Calculated properties

One CH4 molecule in amorphous phase of Si4O5N2 (bottleneck in one glass cell, saddle-point geometry, ring composition 8 Si + 3 N + 5 O, center-to-nearest-atom distance 1.9 Å in the unperturbed host, shortest contact r(H···O) = 2.10 Å) was studied in r2SCAN+rVV10 (remark: a learned potential made the glass), where its harmonic wavenumber of the guest with the glass held still (7th highest mode) equals 1350 cm-1, its harmonic wavenumber of the guest with the glass held still (8th highest mode) equals 1340 cm-1, its harmonic wavenumber of the guest with the glass held still (9th highest mode) equals 1300 cm-1, its harmonic wavenumber of the guest with the glass held still (10th highest mode) equals 560 cm-1, its harmonic wavenumber of the guest with the glass held still (11th highest mode) equals 440 cm-1 and its harmonic wavenumber of the guest with the glass held still (12th highest mode) equals 400 cm-1. Within DFT-PBEsol, a 5-atom Ag cluster on bare GaAs(110) (unreacted with the surface) (remark: the same calculation in r2SCAN+rVV10 missed its lab check; the flat form isn't level) is found to have an energy of the heaped or upright form less the flat-lying form of 0.32 eV. the reaction cyclo[CH2CH2CH2CHCH]* → cyclo[CH2CH2CHCHCH]* + H* on Al/Rh-terminated RhAl(110) was studied in rev-vdW-DF2, where its C-H distance in the transition state (breaking bond) equals 1.60 Å, its magnitude of the transition state's imaginary frequency (rigid slab) equals 865 cm-1, its net Bader charge on the adsorbate in the transition state equals -0.26 e and its zero-point correction to the forward barrier equals -0.14 eV. Within RPBE//rev-vdW-DF2, Al(CH3)3* → Al(CH3)2* + CH3* on Mo(110) precovered with 7.1 F atoms/nm² (slab cell with a surface area of 1.12 nm²) (remark: the layer rearranges into a higher form than its reference, and a lower one may exist; no saddle, as the path falls straight to the products) is found to have an energy of the proposed path's top relative to the gas-phase reactant of 0.28 eV. Within r2SCAN+rVV10, Sc-substituted polar orthorhombic ZrO2 with Sc on 6.25% of cation sites and 1.56% of the O sites vacant to compensate it (lattice-matched to the polar phase's (111) plane under +2% biaxial strain, own minimum-energy orientation, cation disorder from a single Zr30Sc2O63 SQS) is found to have a mean Bader charge of Sc of 2.12 e, a mean Bader charge of Zr of 2.69 e and a mean Bader charge of O of -1.35 e. Within r2SCAN with spin–orbit coupling + Boltzmann transport with a constant relaxation time, Pd16S7 (I-43m) (r2SCAN structure) (remark: the same calculation in r2SCAN missed its lab check on Hall coefficients for a constant mean free path) is found to have an ordinary weak-field Hall coefficient at 295 K (negative if electron-like) of 15.8 ×10⁻¹⁰ m³/C. Within r2SCAN+rVV10, one He atom in amorphous phase of ZrO2 (at rest in the lowest-energy site of one cell, centered 2.43 Å from the nearest atom of the pristine glass, shortest contact He–Zr 2.48 Å) (remark: a learned potential made the glass) is found to have a Bader charge of He of -0.03 e, a largest displacement of an atom of the glass of 0.08 Å and a strain energy of the glass of 0.01 eV. Within r2SCAN+rVV10, P42/nmc tetragonal Hf0.5Zr0.5O2, Mg on 3.12% of cation sites, compensating O vacancies on 1.56% of O sites (lattice-matched to the polar phase's (001) plane under -1% biaxial strain, own minimum-energy orientation, cation disorder from a single Zr16Hf15MgO63 SQS) is found to have an effective coordination number of Mg of 5.1, a mean bond length of Mg of 2.093 Å, an effective coordination number of Hf of 6.6, a mean bond length of Hf of 2.130 Å, an effective coordination number of Zr of 6.7 and a mean bond length of Zr of 2.150 Å. an O dangling bond with two Hf back bonds close to the interface of amorphous HfO2 on monolayer MoS2 (1.2 Å deep in a-HfO2, measured from interface 1) was studied in HSE06+D3(BJ) (remark: one site in one model; a metastable level; the glass itself may hold the carrier; this method missed its lab check; includes rebonding), where its mass-weighted displacement ΔQ between the charge states (+1/0) equals 9.7 amu^½ Å. Within transition-state theory on optB88-vdW//r2SCAN+rVV10, the reaction [C4H9S]* + Ru(dmbd)(CO)3 → [C4H9S]Ru(dmbd)(CO)2* + CO (Ru(dmbd)(CO)3 = tricarbonyl(2,3-dimethylbutadiene)ruthenium) at a full inhibitor layer of butanethiol (bound by BuSH → C4H9S* + ½ H2; 6.1 per nm²), less one molecule per cell, on clean Cu(111) (1.48 nm² supercell, gas pressure 10 Pa) (remark: not checked against measurements; a higher saddle may lie on the way; a spectator ligand has slipped on or left its metal; with estimated vibrations) is found to have a log10 of the net rate per site in s⁻¹, ignoring competing reactions (150 °C) of -38.8, a log10 of the net rate per site in s⁻¹, ignoring competing reactions (250 °C) of -32.0 and a log10 of the net rate per site in s⁻¹, ignoring competing reactions (350 °C) of -27.4. Within r2SCAN ΔSCF on r2SCAN+rVV10 geometries, an N atom (in N2; bonded to N, and to Co of the surface) of reacted N2O (split into N2 (on Co) and O (on Co)) on clean Co(0001) (coverage 1.19 × 10¹⁴ cm⁻²) (remark: other products may be lower) is found to have a core-level N 1s binding energy (from the Fermi level, calibrated to one measured line) of 400.11 eV. Within r2SCAN+rVV10, the reaction [C5H5N]* + Ru(dmbd)(CO)3 → [C5H5N]Ru(dmbd)(CO)2* + CO (Ru(dmbd)(CO)3 = tricarbonyl(2,3-dimethylbutadiene)ruthenium) at a full inhibitor layer of pyridine (bound by pyridine → pyridine*; 2.5 per nm²) on bare Ru(0001) (1.57 nm² cell) (remark: not checked against measurements; from a constrained structure, not a true saddle) is found to have a transition-state energy (relative to the separated reactants) of 0.84 eV and an activation barrier (from the adsorbed state) of 1.60 eV. Within r2SCAN+rVV10, the reaction [C3H7O]* + Mo(CO)6 → [C3H7O]Mo(CO)5* + CO at a full inhibitor layer of isopropanol (bound by iPrOH + OH* → C3H7O* + H2O; 3.6 per nm²), less one molecule per cell, on amorphous Al2O3 with 7.2 OH per nm² (1.11 nm² cell) (remark: not checked against measurements; one patch of a glass that a learned potential made; the slab has a lower form) is found to have a transition-state energy (relative to the separated reactants) of 0.70 eV, an activation barrier (from the adsorbed state) of 1.40 eV, a reaction energy (from the separated reactants to the adsorbed products) of 0.32 eV and a reaction energy (from the separated reactants to the separated products) of 0.33 eV. the gas-phase reaction TaCl2(OH)3 → TaCl2(OH)2 + OH was studied in PBE0-D3(BJ) (remark: not checked against measurements), where its bond dissociation enthalpy at 298 K equals 440.5 kJ/mol and its reaction entropy at 298 K and 1 bar equals 154 J/(mol K). Within DFT-r2SCAN, the nickel vacancy defect at the (101)-oriented surface of MnP-type NiSi terminated by silicon atoms (surface atoms displaced to the lowest-energy structure found in the as-cut cell) (remark: this method missed its lab check on pure metals' adatoms; a lower path may exist; may depend on the cell's size; this form of the face wouldn't be stable in equilibrium) is found to have a migration barrier (along [010]) of 1.89 eV and a migration barrier (across [010]) of 2.42 eV. Within r2SCAN+rVV10, the reaction [C2H2N3]* + HfCl4 → Cl* + [C2H2N3]HfCl3 at a full inhibitor layer of 1,2,4-triazole (bound by triazole + OH* → C2H2N3* + H2O; 3.4 per nm²), less one molecule per cell, on amorphous SiO2 surface bearing 4.1 OH groups per nm² (in-plane cell area 1.45 nm²) (remark: one patch of a glass that a learned potential made; the slab has a lower form) is found to have a reacting Hf-N distance at the transition state of 2.40 Å, a reacting Cl-Si distance at the transition state of 2.13 Å, a reacting Hf-Cl distance at the transition state of 2.73 Å and a reacting N-Si distance at the transition state of 2.65 Å.